DFT results

crystal	system	method	remark	electron SBH at the interface on the tail side of the polarization vector [eV]	electron Schottky barrier height with polarization pointing toward the interface [eV]	E$_F$ − E$_V$ at the interface that the polarisation points away from [eV]	hole injection barrier at the electrode to which the polarization points [eV]
shorted MIM capacitor with a wurtzite Al$_{0.67}$Sc$_{0.33}$N(0001) dielectric and Pt(111) electrodes	8 cation planes thick, ordered alloy with zigzag chains of the rarer cation, fcc Pt strained to fit the film, single domain, with 1/3 O added for each outermost cation at its top interface, polarized away from the top interface	PBEsol on r²SCAN+rVV10 geometries	the same calculation in HSE06 missed its lab check; an interface reacted	1.26	1.90	1.67	1.03
a shorted capacitor of tetragonal (P4mm) PbTiO3 (001) between RuO2-ended SrRuO3(001) electrodes	17 cation planes thick, ending in PbO, cubic perovskite SrRuO3 strained to fit the film, abrupt single-domain model, with La in place of all the outermost cations at its top interface, polarized away from the top interface	RPBE on r²SCAN+rVV10 geometries	the same calculation in HSE06 missed its lab check; sensitive to spin; carriers spilled into the film in r2SCAN+rVV10, so barriers and fields reflect a pinned band edge, not the interface	0.58	-0.14	1.17	1.89
shorted Hf$_{0.5}$Zr$_{0.5}$O$_2$-based FeCAP (Pca21 phase, (111) orientation) with Rh(111) electrodes	6 cation planes thick, ordered alloy, fcc Rh strained to fit the film, abrupt single-domain model, polarization counted from cubic fluorite, with 1/2 N added for each outermost cation at its top interface, polarized toward the top interface	r²SCAN+rVV10	the same calculation in HSE06 missed its lab check	2.12	2.35	2.49	2.25
wurtzite-type Zn$_{0.67}$Mg$_{0.33}$O(0001) capacitor with C-terminated TaC(111) electrodes at zero bias	8-cation-layer film, minority cations ordered in zigzag chains, NaCl-type TaC electrodes strained to the film's lattice, monodomain, sharp interfaces	LDA on r²SCAN+rVV10 geometries	the same calculation in HSE06 missed its lab check; a band edge is near the Fermi level in r2SCAN+rVV10, so carriers may spill into the film	-0.97	0.71	2.60	0.92